First-principles data

Compound & Space group & Case & Functional & Result \\
\hline
monoclinic AsB$_3$O$_6$ & #5 & - & DFT (PBEsol) & electron band mass 1.38 m_0 \\
orthorhombic Ga$_4$InP$_5$ & #44 & uniaxial [100] strain of +4.5%, laterally clamped & PBE0@PBE & theoretical E$_g$^dir 2.140 eV \\